- beta-Si3N4, Va_{N}–Va_{Si}, charge +1, spin 1, on the N site with 3 Si at a mean 1.73 Å, about C1 symmetry, nucleus: N with 3 Si at 1.73 to 1.75 Å, 2.61 Å from the atom with the most spin: HSE ¹⁴N A-tensor eigenvalue of smallest magnitude 2.75 MHz, intermediate-magnitude principal value of the ¹⁴N hyperfine tensor 2.78 MHz, ¹⁴N HFC tensor principal value of greatest magnitude 10.4 MHz, core-polarization contribution to the ¹⁴N isotropic hyperfine coupling constant -2.40 MHz
- GaN, Fe_{Ga} defect, charge -1, spin 2, about Cs symmetry, nucleus: N with 3 Ga at 1.90 to 1.91 Å and 1 Fe at 2.06 Å, 2.06 Å from the atom with the most spin: HSE ¹⁴N A-tensor eigenvalue of smallest magnitude 2.10 MHz, intermediate-magnitude principal value of the ¹⁴N hyperfine tensor 2.53 MHz, ¹⁴N HFC tensor principal value of greatest magnitude 3.93 MHz, core-polarization contribution to the ¹⁴N isotropic hyperfine coupling constant -0.41 MHz